When the reactant complex of the gas-phase abstraction MoH2(EtCp)2 + CH3 → MoH(EtCp)2 + CH4 (doublet state) is calculated with ωB97X-D3(BJ), the Mo–H distance (bond broken in the reaction) is 1.67 Å, the Mo–H Mayer BO (bond cleaved in the reaction) is 0.84, the d(C–H) for the bond formed by the reaction is 2.66 Å and the Mayer bond order (MBO) of the C–H bond created during the reaction is 0.02.